Hf2Se3 (space group C2/c) | PBEsol | bulk modulus: 87 GPa
strontium copper arsenide (SrCuAs) (space group P-6m2) | PBEsol | bulk modulus: 65 GPa
Sr8N4O (space group F-43m) | PBEsol | bulk modulus: 45 GPa
CaHf4Zn5 (space group P4/mmm) | PET-OMAD-S (machine-learned potential) | bulk modulus: 93 GPa
In2S2Se (space group R-3m) | rVV10 | bulk modulus: 42 GPa
Ba2Zn6In intermetallic (space group P-3m1) | PBEsol | bulk modulus: 46 GPa
Sc3Pt2 (space group P-3m1) | PBEsol | bulk modulus: 119 GPa
Nb2MoSi (space group P42/mmc) | r²SCAN | bulk modulus: 215 GPa
lithium platinate (Li2PtO3) (space group C2/m) | SevenNet-0+D3(BJ) (machine-learned potential) | bulk modulus: 93 GPa
MoRh4 intermetallic (space group I4/m) | PBEsol | bulk modulus: 297 GPa
Y3Sb2Te (space group P-3m1) | PET-OMat-S (machine-learned potential) | bulk modulus: 60 GPa
Mg5PdIn2 (space group I4/mmm) | PET-OMAD-S (machine-learned potential) | bulk modulus: 54 GPa